DFT results

| Crystal | Case | Method | Result |
|---|---|---|---|
| aqueous [SiF4(OH)]⁻ ion | trigonal bipyramidal, S = 0 | ωB97M-V/SMD//B3LYP-D4 with no outer waters | smallest Si–F Wiberg bond index (WBI) 0.51; WBI_max(Si–F) 0.58; WBI(Si–OH) 0.72 |
| aqueous [SiF5(H2O)]⁻ ion | singlet state, octahedral geometry | ωB97M-V/SMD//B3LYP-D4 with no outer waters | smallest Si–F Wiberg bond index (WBI) 0.52; WBI_max(Si–F) 0.54; WBI(Si–OH₂) 0.32 |